Computed values

Compound, System, Theory, Remark, Result
low-k organosilicate glass (SiCOH) with a 2:3 CH3:Si ratio (Si27C18O45H54 supercell), "one CH4 molecule, at the saddle point for passage through one cell's bottleneck, whose centre lies 1.69 Å from the closest atom of the undistorted glass network, closest approach 2.03 Å between H and H", r2SCAN+rVV10, the glass is a bond-switching model, Bader charge of the molecule 0.00 e; longest bond length in the molecule 1.092 Å; largest displacement of an atom of the glass 1.22 Å; strain energy of the glass 0.58 eV
a-SiO2, "one Cl2 molecule, most stable site in a single supercell, center 3.34 Å from the nearest unperturbed host atom, shortest guest–host distance d(Cl–O) = 2.79 Å, static", r2SCAN+rVV10, a learned potential made the glass, Bader charge of the molecule -0.01 e; bond length in the molecule 1.990 Å; largest displacement of an atom of the glass 0.02 Å; strain energy of the glass 0.01 eV